Calculated properties

We ran r²SCAN on Al₅PtCoLa (Imm2) and found that its K0 is 101 GPa.
When InAg₃Tl₂Te₄ (P4₂/mcm) is calculated with r²SCAN+rVV10, the K0 is 30 GPa.
We ran r²SCAN on KAsF₆ (R-3) and found that its K0 is 21 GPa.
We ran r²SCAN on Au₂NbZr₂Sc (P4/mmm) and found that its K0 is 123 GPa.
When HgHfSe2 (R-3m) is calculated with r²SCAN+rVV10, the K0 is 27 GPa.
When Pd₂MgGd₂ (P4/mbm) is calculated with r²SCAN, the K0 is 77 GPa.
When CrTiBN (Cmcm) is calculated with r²SCAN, the K0 is 307 GPa.
We ran r²SCAN on Ag₂EuSi₂ (I4/mmm) and found that its K0 is 85 GPa.
We ran r²SCAN on HfMgLa₂O₆ (P2₁/c) and found that its K0 is 151 GPa.
When CsCoO2 (Cmcm) is calculated with r²SCAN+rVV10, the K0 is 38 GPa.
When LiCoC₂O₆ (R-3) is calculated with r²SCAN, the K0 is 95 GPa.
When Os₄PrB₄ (P4₂/nmc) is calculated with PBE, the K0 is 267 GPa.
We ran r²SCAN on YbMgGa (Pnma) and found that its K0 is 48 GPa.
When Ti₃La₂Na₂O₁₀ (I4/mmm) is calculated with r²SCAN, the K0 is 135 GPa.
We ran r²SCAN on LiZrSn (P63/mmc) (no spin) and found that its K0 is 83 GPa.
We ran r²SCAN+rVV10 on orthorhombic AgCsCl₂ and found that its K0 is 25 GPa.